First-principles data

Crystal & Space group & Case & Functional & Calculated E$_{gap}$ [eV] & expt. \\
\hline
InGa3N2As2 & P3m1 & (11-20) surface, 9.1 Å film & HSE03 & 0.4 & - \\
tetragonal Zn$_{4}$CdS$_{3}$Se$_{2}$ & I-4m2, no. 119 & (100) facet, 7.8 Å thick film & DFT (PBEsol) & 1.6 & - \\
tetragonal SrRbSb & P4/nmm, no. 129 & (101) facet, 9.3 Å thick film & HSE06 hybrid DFT & 1.5 & - \\
orthorhombic Cu$_{5}$Pt$_{2}$Ge & Pbam, no. 55 & - & HSEsol & 0.0 & - \\
MgSO4 & I-4 & (100) surface, 13.1 Å film & r2SCAN meta-GGA & 5.6 & - \\
trigonal MnBaP$_{2}$S$_{8}$ & P-3, no. 147 & (10-10) facet, 10.0 Å thick film & r2SCAN meta-GGA & 0.8 & - \\
rhombohedral Sc$_{4}$Pb$_{2}$BaO$_{9}$ & R-3m, no. 166 & - & HSE06 hybrid DFT & 3.4 & - \\
dititanium carbide (Ti$_{2}$C) & - & (100) slab, thickness ~10 Å, Ta replacing the outermost Ti atoms & HISS & 0.0 & - \\
Sr2Ni3 & P-3m1 & (10-10) surface, 7.0 Å film & HSE03 & 0.0 & - \\
hexagonal PtZrSi & P-62m, no. 189 & (10-10) facet, 20.8 Å thick film & HSE06 hybrid DFT & 0.0 & - \\
MnP-type ZrTe & Pnma & (110) surface, 10.0 Å film & WC & 0.0 & - \\
Sr4SbTe2Cl & I4/mmm & (100) surface, 16.3 Å film & PBEsol+D3(BJ) & 1.4 & - \\
Ga$_{2}$Ag$_{2}$MgSr & - & (10-10) slab, film thickness ~12 Å & DFT (PBEsol) & 0.0 & - \\
hexagonal iridium (Ir) & P6$_{3}$/mmc, no. 194 & (0001) facet, 11.1 Å thick film & HISS & 0.0 & bulk Ir (phase not stated): band gap 0 eV (metallic, no gap) \\
monoclinic Al$_{2}$Pd$_{5}$ & C2/c, no. 15 & (001) facet, 10.7 Å thick film & HSE06 hybrid DFT & 0.0 & - \\
monoclinic SbNSe & P2$_{1}$/c, no. 14 & - & TASK & 1.5 & - \\
Li & - & (0001) film, about 15 Å thick, with Mg for the outermost Li & HSE06 hybrid DFT & 0.0 & - \\
CaAu5Ga2 & Immm & - & HSEsol & 0.0 & - \\
LiO2Cl & P42/ncm & sheet, 1 layer & HSE12s & 5.7 & - \\
hexagonal Ga$_{3}$Co$_{2}$RhZr$_{3}$ & P-62m, no. 189 & (10-10) facet, 6.0 Å thick film & HSE06 hybrid DFT & 0.0 & - \\
tetragonal PbCs$_{2}$Cl$_{2}$At$_{2}$ & I4/mmm, no. 139 & - & HSEsol & 3.0 & - \\
ZnSn2Bi & R3m & (11-20) surface, 6.5 Å film & DFT (PBEsol) & 0.0 & - \\
monoclinic Ga$_{4}$NP$_{2}$As & Cm, no. 8 & (010) facet, 5.6 Å thick film & HSE06 hybrid DFT & 1.4 & - \\
ThAu2In & Fm-3m & - & rev-vdW-DF2 & 0.0 & - \\